With HSE06 hybrid DFT, we obtain for tetragonal ScLa4 [No. 139] (remark: doubtful: it includes the strain energy of another functional's geometry) an E_f of 0.04 eV per atom.
With HSE06 hybrid DFT, we obtain for orthorhombic LiCs2Sb(010) [No. 63] (21.8 Å film) a CBM depth below vacuum of 2.06 eV.
Calculations on orthorhombic Pt2W [No. 71] with r2SCAN meta-GGA yield a density of electronic states g(E) within roughly 0.4 eV on either side of the Fermi level of 0.493 states/eV per atom.
Calculations on substitutional Ru on the Fe site in tetragonal Fe2EuSi2 [No. 139] (1 in 10) with MACE-MPA-0 (machine-learned potential) yield an energy of substitution of -0.57 eV.
With r2SCAN meta-GGA, we obtain for substitutional P on the Te site (site 1 of 5) in trigonal Cd6STe5 [No. 156] (1 in 15) a lattice parameter a of 4.511 Å, a cell length c of 22.39 Å, a mean dopant–neighbour distance over the 4 closest atoms of 2.501 Å and a ΔV/V (per-atom volumes) of -1.941 %.
With r2SCAN+SOC, we obtain for tetragonal Au2YMg2 [No. 139] a density of electronic states g(E) within roughly 0.4 eV on either side of the Fermi level of 0.502 states/eV per atom.
With MS0, we obtain for neutral antisite Te on the S sublattice (site 1 of 4) in a sheet of Sb6S4Te5 (30-atom cell, from the pure elements) (remark: doubtful: it includes the strain energy of another functional's geometry) a formation energy of 0.13 eV.
With DFT (PBEsol), we obtain for Au substituting for Fe (site 1 of 2) in Fe3Ni [I4/mmm] (1 in 27) an energy of substitution of 0.21 eV.
Calculations on substitutional Si on the vanadium site in TiAl3-type Pt3V (1 in 8) with DFT (PBEsol) yield a density of electronic states g(E) within roughly 0.4 eV on either side of the Fermi level of 0.903 states/eV per atom, a spin polarization around the Fermi energy of 12.81 %, a total spin moment ms of the cell of 2.676 μB and a largest single-site spin moment (m_max) of 0.519 μB.
With rVV10, we obtain for triclinic Pt10Se15STe4 [No. 1] a density of electronic states g(E) within roughly 0.4 eV on either side of the Fermi level of 0.336 states/eV per atom.
With HSE06 hybrid DFT, we obtain for the (100) surface of RhPd3 [I4/mmm] (3.9 Å film) a total magnetic moment per atom of 0.74 μB per atom.
Calculations on substitutional Pb on the Sn site in orthorhombic Sn2KI5 [No. 69] (1 in 8) with r2SCAN meta-GGA yield an energy of substitution of -0.76 eV.
Calculations on tetragonal CuNiCoTi(110) [No. 99] (8.4 Å film) with mBEEF (remark: doubtful: it includes the strain energy of another functional's geometry) yield a γ_surf of 1.90 J m⁻².
With DFT-LDA, we obtain for the neutral Hf vacancy in orthorhombic Ta3HfSi2 [No. 42] (36-atom cell) a density of electronic states g(E) within roughly 0.4 eV on either side of the Fermi level of 0.574 states/eV per atom.
With r2SCAN meta-GGA, we obtain for trigonal Ca4Sr2Ba(11-20) [No. 156] (6.0 Å film) a density of electronic states g(E) within roughly 0.2 eV on either side of the Fermi level of 1.541 states/eV per atom.
Calculations on orthorhombic CuAgF3(100) [No. 62] (8.3 Å film) with r2SCAN meta-GGA (remark: doubtful) yield a total magnetic moment per atom of 0.20 μB per atom.
Calculations on tetragonal Zn2OSe(110) [No. 122] (7.2 Å film) with HSE06 hybrid DFT yield a γ_surf of 0.48 J m⁻².
With PET-OMat-S (machine-learned potential), we obtain for monoclinic Ag5Pd2 [No. 12] an E_f of -0.07 eV per atom.
With DFT-LDA, we obtain for a sheet of SnGeSSe [P21/m] (1 layer) a CBM depth below vacuum of 3.93 eV.
Calculations on a neutral Ag vacancy (next to 10 Ag and 2 Ir) in IrAg8 [I4/mmm] (27-atom cell) with r2SCAN meta-GGA yield an average displacement of first-nearest-neighbor atoms away from the defect site of -0.043 Å and a maximum host-atom displacement of 0.165 Å.
With BLYP, we obtain for the (100) surface of Cd4HgSSe4 [Imm2] (6.4 Å film) (remark: doubtful: it includes the strain energy of another functional's geometry) a γ_surf of 0.26 J m⁻².
Calculations on substitutional P on the N site in L-Mg2NF (1 in 10) with DFT (PBEsol) yield an energy of substitution of 2.37 eV.
With DFT-LDA, we obtain for monoclinic HfCa3Sr3O8 [No. 12] (remark: doubtful) a directional harmonic mean hole mass ⟨1/mh*⟩⁻¹ of 1.164 m_e.
Calculations on substitutional Au on the Ag site (9-fold site) in alpha-AgMgSb (1 in 8) with r2SCAN meta-GGA yield an energy of substitution of -0.44 eV.
Calculations on the (10-10) surface of LaPtPdIn [P63mc] (4.0 Å film) with optB86b-vdW yield a density of electronic states g(E) within roughly 0.2 eV on either side of the Fermi level of 0.744 states/eV per atom.
Calculations on orthorhombic Sc2Te3(100) [No. 70] (8.1 Å film) with DFT-LDA yield a calculated lowest direct band-gap energy E_dir of 0.507 eV.
With HSE06 hybrid DFT, we obtain for the (001) surface of MgS2 [Pa-3] (9.1 Å film) an ionization potential (IP) of 6.17 eV.
With DFT (PBEsol), we obtain for CaNb2Ru3 [P4/mmm] a single-crystal elastic constant C33 of 209.6 GPa, a single-crystal elastic constant C44 of 61.11 GPa, a ν_VRH of 0.288, a longitudinal acoustic velocity (polycrystalline average) of 5.353 km/s, a polycrystalline transverse sound velocity of 2.920 km/s and a Debye characteristic temperature from elastic data of 378.4 K.
Calculations on substitutional La on the Y site (next to 6 S) in monoclinic Y6Se2S3 [No. 12] (1 in 18) with HSE03 yield a density of electronic states g(E) within roughly 0.4 eV on either side of the Fermi level of 0.529 states/eV per atom.
Calculations on the (100) surface of KAg2VO4 [I-42m] (5.8 Å film) with DFT-LDA (remark: doubtful: it includes the strain energy of another functional's geometry) yield a γ_surf of 0.48 J m⁻².
Calculations on orthorhombic W14NbTa [No. 65] with r2SCAN meta-GGA yield a lattice parameter a of 6.359 Å, a lattice parameter b of 9.023 Å and a cell length c of 8.987 Å.
Calculations on the neutral Pd vacancy (site 1 of 3) in rhombohedral Pd4Yb3 [No. 148] (28-atom cell, Pd-rich) with HSE06 hybrid DFT (remark: doubtful: it includes the strain energy of another functional's geometry) yield a formation energy of 0.99 eV.